Calculated properties

[r2SCAN+rVV10] C6H7K2NO9S (space group #2): ⟨q_Bader⟩(K) = 0.90 e, ⟨q_Bader⟩(C) = 0.27 e, ⟨q_Bader⟩(O) = -1.16 e, ⟨q_Bader⟩(N) = 0.22 e, ⟨q_Bader⟩(H) = 0.40 e, ⟨q_Bader⟩(S) = 3.98 e
[r2SCAN+rVV10] PtBi2 (space group #61): ⟨q_Bader⟩(Pt) = -0.85 e, ⟨q_Bader⟩(Bi) = 0.43 e
[r2SCAN+rVV10] Hf5Te8 (space group #12): ⟨q_Bader⟩(Hf) = 1.63 e, ⟨q_Bader⟩(Te) = -1.02 e
[r2SCAN+U+rVV10] TlCaTiCl6 (space group #15): ⟨q_Bader⟩(Tl) = 0.80 e, ⟨q_Bader⟩(Ca) = 1.60 e, ⟨q_Bader⟩(Ti) = 1.94 e, ⟨q_Bader⟩(Cl) = -0.72 e
[r²SCAN] CaGe2O5 (space group Pbam): ⟨q_Bader⟩(Ca) = 1.62 e, ⟨q_Bader⟩(Ge) = 2.52 e, ⟨q_Bader⟩(O) = -1.33 e
[r²SCAN] CaPd3Bi (space group #74): ⟨q_Bader⟩(Ca) = 1.41 e, ⟨q_Bader⟩(Pd) = -0.47 e, ⟨q_Bader⟩(Bi) = 0.01 e
[r2SCAN+rVV10] TlNCl (space group #71): ⟨q_Bader⟩(Tl) = 0.72 e, ⟨q_Bader⟩(N) = -0.02 e, ⟨q_Bader⟩(Cl) = -0.70 e
[r2SCAN+U] Mn2SnO4 (space group #55): ⟨q_Bader⟩(Mn) = 1.52 e, ⟨q_Bader⟩(Sn) = 2.53 e, ⟨q_Bader⟩(O) = -1.39 e
[r²SCAN] WPd6Pt (space group Amm2): ⟨q_Bader⟩(W) = 1.19 e, ⟨q_Bader⟩(Pd) = -0.12 e, ⟨q_Bader⟩(Pt) = -0.46 e
[r2SCAN+rVV10] C18H20N2O4S2 (space group P-1): ⟨q_Bader⟩(C) = 0.07 e, ⟨q_Bader⟩(H) = 0.08 e, ⟨q_Bader⟩(O) = -1.38 e, ⟨q_Bader⟩(N) = -1.25 e, ⟨q_Bader⟩(S) = 2.64 e
[r²SCAN] Ti3TaNi12 (space group #123): ⟨q_Bader⟩(Ti) = 1.47 e, ⟨q_Bader⟩(Ta) = 1.35 e, ⟨q_Bader⟩(Ni) = -0.48 e
[r²SCAN] FeCo3Sb12 (space group #148): ⟨q_Bader⟩(Fe) = 0.04 e, ⟨q_Bader⟩(Co) = -0.23 e, ⟨q_Bader⟩(Sb) = 0.06 e
[r²SCAN] Ba2Pt4In3Bi (space group #115): ⟨q_Bader⟩(Ba) = 1.34 e, ⟨q_Bader⟩(Pt) = -1.15 e, ⟨q_Bader⟩(In) = 0.55 e, ⟨q_Bader⟩(Bi) = 0.26 e
[r²SCAN] NiPd (space group #51): ⟨q_Bader⟩(Ni) = 0.29 e, ⟨q_Bader⟩(Pd) = -0.29 e
[r²SCAN] LiMgAuS2 (space group #49): ⟨q_Bader⟩(Li) = 0.91 e, ⟨q_Bader⟩(Mg) = 1.68 e, ⟨q_Bader⟩(Au) = -0.15 e, ⟨q_Bader⟩(S) = -1.22 e
[r²SCAN] Sr4TiN4 (space group #2): ⟨q_Bader⟩(Sr) = 1.41 e, ⟨q_Bader⟩(Ti) = 1.90 e, ⟨q_Bader⟩(N) = -1.88 e